Computed values

PET-MAD-S 1.6 (machine-learned potential) run on HfZrAg in I4mm finished: E − E(P4/mmm ordering) = -6.706 meV/atom
hybrid DFT (HSE06) run on ZrNbZn6 in Cmmm, Cmmm order (remark: doubtful: it includes the strain energy of another functional's geometry) finished: E − E(P4/mmm ordering) = -0.055 meV/atom